Calculated properties

Q: What does rSCAN give for Ag2Cl6NaSc (space group No. 146) (at 1.5 GPa)?
A: The calculated band gap is 3.19 eV.

Q: What does SCAN give for Pt3V2 (space group No. 71) (at 3 GPa)?
A: The calculated band gap is 0.00 eV.

Q: What does HSE06 hybrid DFT give for NiSn4 (space group No. 152) (keeping the IrSn4 lattice)?
A: The calculated band gap is 0.00 eV.

Q: What does r2SCAN meta-GGA give for AsCCr4Mn2 (space group No. 164)?
A: The calculated band gap is 0.00 eV.

Task: estimate the DFT (PBEsol) result for Au5InPd6 (space group No. 10).
Answer: calculated band gap 0.00 eV

Q: What does DFT (PBEsol) give for CaCu2Si2 (space group No. 139) (at 16 GPa)?
A: The calculated band gap is 0.00 eV.

Task: estimate the HSE06 hybrid DFT result for VNi2Si3 (space group Ibam).
Answer: calculated band gap 0.00 eV

Q: What does B1WC give for MgBe3Se4 (space group P-43m) (-1.5% biaxial strain in the (001) plane)?
A: The calculated band gap is 3.44 eV.

Task: estimate the HSE06 hybrid DFT result for Pt2SSe4TaTe (space group No. 8).
Answer: calculated band gap 0.00 eV

Q: What does HISS give for AsCs2Mg4Rb2Sb3 (space group No. 107)?
A: The calculated band gap is 1.85 eV.

Q: What does HSE06 hybrid DFT give for NiPt5Zn4 (space group No. 123)?
A: The calculated band gap is 0.00 eV.

Task: estimate the MVS result for VPt4Se10 (space group C2/m).
Answer: calculated band gap 0.00 eV

Q: What does revM06 give for kesterite-type CZTS (ε_[110] = -3.6%, uniaxial)?
A: The calculated band gap is 3.13 eV.

Task: estimate the HSE06 hybrid DFT result for Au4Ca5Ga (space group No. 123) (keeping the Ca5Au4Mg lattice).
Answer: calculated band gap 0.00 eV

Q: What does PBEsol+DMFT give for RhSiTa4 (space group No. 97)?
A: The calculated band gap is 0.00 eV.

Q: What does HSE06 hybrid DFT give for Ni2P2U (space group No. 139) (ε_[110] = +2.25%, uniaxial)?
A: The calculated band gap is 0.00 eV.